Calculated properties

ordered Sc$_{0.4}$In$_{0.4}$Al$_{0.2}$N [C2/m], (100) surface plane, 13.7 Å film | r2SCAN | surface energy 2.77 J/m^2
S$_{2}$W, neutral sulfur antisite on the tungsten site ($\mathrm{S_{W}}$) in a sheet, 36-atom cell | PBEsol | ionization potential 5.34 eV
F$_{6}$K$_{2}$Ni [Fm-3m] | PBE | volume per atom 15.8 A^3/atom
Co$_{2}$FePt [Pmmm] | PBEsol | volume per atom 12.0 A^3/atom
AgAl$_{5}$Cu$_{4}$ [Cm], (010) surface plane, 8.2 Å film | PBEsol | work function 4.70 eV
ordered Cd$_{0.5}$Zn$_{0.5}$Te [P3m1], indium at the cadmium position ($\mathrm{In_{Cd}}$) (site 3 of 3), 1 in 9 | PBEsol | energy of substitution 0.99 eV
2H-WSSe [P63mc], sheet, 3 layers | LDA | cleavage energy 0.27 J/m^2
N$_{2}$TaW [P3m1], (11-20) surface plane, 7.6 Å film | PBEsol | density of electronic states g(E) within roughly 0.2 eV on either side of the Fermi level 0.446 states/eV per atom
CGe$_{3}$ [P-6m2], (11-20) surface plane, 5.4 Å film | PBEsol | work function 4.62 eV
ordered Ge$_{1.5}$Si$_{1.5}$N$_{4}$ [C2] | WC | calculated energy gap 2.87 eV
ordered Ta$_{0.5}$Nb$_{0.5}$N [Imm2], (100) surface plane, 7.3 Å film | PBE (remark: doubtful: it includes the strain energy of another functional's geometry) | surface energy 3.16 J/m^2
CaH2O2 [P-3m1], sheet, 1 layer | LDA | E$_{vac}$ − E$_{CBM}$ 0.55 eV
Al$_{6}$BGaP$_{8}$ [P-42m], neutral vacancy on the aluminum sublattice ($\mathrm{V_{Al}}$) (site 2 of 3), 32-atom cell | LDA (remark: doubtful: the moment doesn't fit the electron count, so bands are partly filled on this k-mesh) | total spin moment m$_{s}$ of the cell 0.732 μ_B | maximum site-projected spin moment 0.124 μ_B
B20 CoSi [P213], (001) surface, 13.2 Å film | LAK | work function 4.53 eV [expt.: CoSi (P213): work function 4.87 eV (polycrystal)]
La$_{5}$O$_{9}$Y [P3m1], zirconium at the lanthanum position ($\mathrm{Zr_{La}}$) (site 1 of 5), 6.67% Zr | PBE (remark: doubtful) | total spin moment m$_{s}$ of the cell 0.401 μ_B | maximum site-projected spin moment 0.034 μ_B
Co$_{8}$MoNb$_{3}$ [P-4m2] | r2SCAN | density of electronic states g(E) within roughly 0.4 eV on either side of the Fermi level 1.017 states/eV per atom | electron spin polarization in an energy window around E$_{F}$ -10.53 % | maximum site-projected spin moment 1.694 μ_B
As$_{2}$LaRu$_{2}$ [I4/mmm], neutral lanthanum antisite on the ruthenium site ($\mathrm{La_{Ru}}$), 25-atom cell | PBEsol | density of electronic states g(E) within roughly 0.4 eV on either side of the Fermi level 0.520 states/eV per atom
NTi, oxygen at the nitrogen position ($\mathrm{O_{N}}$), 1 in 16 | PBEsol (remark: doubtful: it includes the strain energy of another functional's geometry) | energy of substitution -1.57 eV
InAl3O6 [R-3] | PBEsol | lattice parameter along the a axis 4.880 Å | lattice constant c 15.23 Å
galena (PbS) [Fm-3m], (110) surface plane, 10.6 Å film | PBE | E$_{vac}$ − E$_{CBM}$ 4.25 eV [expt.: PbS (Fm-3m): electron affinity 4.6 eV (300 K)]
ordered Sc$_{0.5}$Ga$_{0.5}$N [P3m1], (11-20) surface plane, 10.2 Å film | PET-OMat-S (machine-learned potential) | surface energy 1.28 J/m^2
CNTiZr [R3m] | r2SCAN | lattice parameter along the a axis 3.169 Å | lattice constant c 15.50 Å
PdPtSi [C2/m], (010) surface plane, 3.9 Å film | PBEsol | surface energy 1.63 J/m^2
Ni, (311) surface plane, 11.4 Å film | PBE | net magnetization 0.65 μB/atom